DFT results

## HfSn4S6Se4 (P3m1)
r²SCAN+D3(BJ) results
cell volume per atom: 24 Å^3/atom

## Hf3Se4Te2 (P3m1)
rVV10 results
cell volume per atom: 28 Å^3/atom